{"compound": "triclinic La₆RuI₁₀(001)", "space_group": "P1̄, #2", "method": "r2SCAN", "remark": "on (001), next to La", "Ea(H₂(g) dissociative adsorption, r2SCAN) [eV]": 0.44}
{"compound": "trigonal KSrCaNF₂", "space_group": "P3m1, #156", "method": "r2SCAN", "compression modulus [GPa]": 55}
{"compound": "monoclinic MgAlBO₄", "space_group": "Pc, #7", "method": "r2SCAN", "mass density [g/cc]": 3.48, "cohesive energy [eV atom⁻¹]": 6.26, "experiment": "MgAlBO4 (sinhalite, Pnma): density = 3.48 g/cm³ (single crystal, natural gem, some iron)"}
{"compound": "tetragonal TiV₄Ag", "space_group": "P4/nmm, #129", "method": "r2SCAN", "mass density [g/cc]": 6.79, "formation energy with respect to competing phases [meV atom⁻¹]": 17, "cohesive energy [eV atom⁻¹]": 4.37, "density of states at the Fermi level [per eV per atom]": 1.16}
{"compound": "Heusler Ni₂TaAl(331)", "system": "no spin", "method": "r2SCAN", "surface formation energy [J/m²]": 2.3}
{"compound": "trigonal Zn₈Ti₁₂N₉", "space_group": "P3̄, #147", "method": "r2SCAN", "compression modulus [GPa]": 152}
{"compound": "rhombohedral La₈Ru₂Bi₇", "space_group": "R3̄m, #166", "method": "r2SCAN", "mass density [g/cc]": 7.90, "formation energy with respect to competing phases [meV atom⁻¹]": 230, "cohesive energy [eV atom⁻¹]": 4.41, "density of states at the Fermi level [per eV per atom]": 0.48}
{"compound": "NaLi6MgV8B18F2", "space_group": "P3m1", "method": "r2SCAN", "formation enthalpy [eV atom⁻¹]": -0.9}
{"compound": "monoclinic Li₃₁Zr₁₆N₃₁", "space_group": "Cm, #8", "method": "r2SCAN", "mass density [g/cc]": 4.32, "formation energy with respect to competing phases [meV atom⁻¹]": 21, "cohesive energy [eV atom⁻¹]": 4.99}
{"compound": "YZnAsO", "space_group": "P4/nmm", "method": "r2SCAN", "atomic volume [Å³/atom]": 17}
{"compound": "tetragonal TaWSi₄", "space_group": "P4/mmm, #123", "method": "r2SCAN", "magnetic moment per atom [μB/atom]": 0.0}
{"compound": "tetragonal NaTa₁₀Nb₄W₇Bi₂", "space_group": "P4/mmm, #123", "method": "r2SCAN", "atomic volume [Å³/atom]": 18}